DFT results

Task: estimate the HSE06 on r2SCAN geometries result for a Zn atom (bonded to 4 O; to 5 O without the defect; 2.41 Å from the defect) at interstitial H (charge -1; as a hydroxyl; nearest metals Zn at 2.4 Å, Ga at 2.7 Å, In at 2.8 Å, In at 2.9 Å and Zn at 3.3 Å) in InGaZnO4 (amorphous) (remark: such values missed their lab check; a learned potential made the glass; metals trap two of the electrons, and in HSE06 such forms are almost never as stable as charge +1; includes a lasting rearrangement of the glass).
Answer: ⁶⁷Zn C_Q 27.4 MHz